{"formula": "inverse spinel NiFe2O4", "sg": "Imma, No. 74", "xc": "r²SCAN", "calculated lowest direct bandgap [eV]": 0.95}